Formula  System  Method  Remark  ΔrG at 25 °C and gas partial pressures of 1 bar each [eV]  ΔrG at 400 °C and gas partial pressures of 1 bar each [eV]  ΔrG at 900 °C and gas partial pressures of 1 bar each [eV]
amorphous Zn2SiO4  reaction Si-O + H2 → Si-H + H-O of one molecule with one Si-O bond, at one 1.68 Å bond picked as typical, with the attacked Si bonded to 4 O, and the leaving O to 1 Si and 3 Zn at angles of 87°, 108° and 108° to the bond  r2SCAN+rVV10  this method missed its lab check on reaction energies; a learned potential made the glass; other bonds change too; the search is unsure in glasses with a metal; reducing the cations instead may be far more favourable  1.77  2.25  2.91
amorphous La2O3  reaction La-O + H2 → La-H + H-O of one molecule with one La-O bond, at one 2.44 Å bond picked for a low transition state, with the attacked La bonded to 6 O, and the leaving O to 4 La at angles of 90°, 119° and 137° to the bond  r2SCAN+rVV10  this method missed its lab check on reaction energies; a learned potential made the glass; other bonds change too; the search is unsure in glasses with a metal; the attacked bond doesn't fully break  0.26  0.76  1.41
Ta2O5 (amorphous)  reaction Ta-O + HCl → Ta-Cl + H-O of one molecule with one Ta-O bond, attack on the Ta of an TaO5 unit at one 1.89 Å bond chosen for a low saddle point, leaving O shared by 2 Ta with a bridging angle of 160°  r2SCAN+rVV10  this method missed its lab check on reaction energies; a learned potential made the glass; the search is unsure in glasses with a metal; the attacked bond doesn't fully break  0.61  1.21  1.98
amorphous SiO2 with one OH group to six Si (modelled as Si36O75H6)  reaction Si-O + CH3OH → Si-OCH3 + H-O of one molecule with one Si-O bond, at one 1.63 Å bond picked for a low transition state, with the attacked Si bonded to 4 O, and the leaving O to 2 Si at an angle of 136° to the bond  r2SCAN+rVV10  this method missed its lab check on reaction energies; the glass is a bond-switching model  0.39  1.02  1.80
amorphous SiBCN with 8% H (modelled as Si28B24N54C8H10)  reaction Si-N + CH3OH → Si-OCH3 + H-N of one molecule with one Si-N bond, at one 1.75 Å bond picked as typical, with the attacked Si bonded to 4 N, and the leaving N to 3 Si at angles of 99° and 125° to the bond  r2SCAN+rVV10  this method missed its lab check on reaction energies; the glass is a bond-switching model; other bonds change too; this glass's gap and easiest reactions may be those of defects; the attacked bond doesn't fully break  3.38  4.13  5.08
ZnSnO3 (amorphous)  reaction Sn-O + H2O → Sn-OH + H-O of one molecule with one Sn-O bond, one Sn–O bond (2.02 Å, chosen for a low saddle-point energy), Sn under attack 5-fold coordinated by O, leaving O shared by 1 Zn and 2 Sn at 117° and 141° to the bond  r2SCAN+rVV10  this method missed its lab check on reaction energies; a learned potential made the glass; other bonds change too; the search is unsure in glasses with a metal; the energy may include a settling of the glass  0.52  1.17  2.02
amorphous SnO2  reaction Sn-O + NH3 → Sn-NH2 + H-O of one molecule with one Sn-O bond, at one 2.12 Å bond picked as typical, with the attacked Sn bonded to 6 O, and the leaving O to 4 Sn at angles of 95°, 100° and 117° to the bond  r2SCAN+rVV10  this method missed its lab check on reaction energies; a learned potential made the glass; other bonds change too; the search is unsure in glasses with a metal  2.69  3.35  4.21
Y2O3 (amorphous)  reaction Y-O + HBr → Y-Br + H-O of one molecule with one Y-O bond, one representative scissile bond (2.2 Å), attacked Y centre bound to 6 O, leaving-group O bound to 4 Y at 104°, 106° and 134° to the scissile bond  r2SCAN+rVV10  this method missed its lab check on reaction energies; a learned potential made the glass; other bonds change too; the search is unsure in glasses with a metal; the molecule falls apart with no barrier; the attacked bond doesn't fully break  0.66  1.26  2.05